Calculated properties

GeMo2N4 (Cm)
functional: DFT-r2SCAN
cell volume per atom: 10.8 Å³ per atom

TaFe2Ca2N5 (Pnnm, No. 58)
functional: DFT-r2SCAN
cell volume per atom: 12.8 Å³ per atom

TiPtCu2 (Pm)
functional: DFT-r2SCAN
cell volume per atom: 13.5 Å³ per atom

AgPtSe2 (P-1)
functional: r2SCAN+rVV10
cell volume per atom: 20.1 Å³ per atom

BiLaO2 (P-1, No. 2)
functional: r2SCAN+rVV10
cell volume per atom: 20.3 Å³ per atom

FeYSr3N4 (P21/m, No. 11)
functional: DFT-r2SCAN
cell volume per atom: 18.1 Å³ per atom

Sr4ON2 (C2/m, No. 12)
functional: DFT-r2SCAN
cell volume per atom: 21.9 Å³ per atom

RbB4CN3 (P-6m2, No. 187)
functional: r2SCAN+rVV10
cell volume per atom: 14.8 Å³ per atom